{"compound": "cadmium carbonate", "space_group": "Pnma, orthorhombic", "method": "HSE06@PBE", "calculated band gap [eV]": 4.64}
{"compound": "manganese(II) sulfide", "space_group": "I4̄m2, tetragonal", "system": "neutral Sᵢ, supercell of 32 atoms", "method": "r2SCAN meta-GGA", "net spin moment of the cell [μB]": 0.000, "largest spin moment on one atom [μB]": 4.188}
{"compound": "Al₂GaP₂As(112̄0) surface", "space_group": "P3m1, trigonal", "system": "5.9 Å thick film", "method": "DFT (PBEsol)", "surface energy [J/m²]": 0.93}
{"compound": "CuPt-ordered GaP₀.₅As₀.₅", "method": "DFT (PBEsol)", "lattice constant a [Å]": 3.923, "lattice constant c [Å]": 19.23}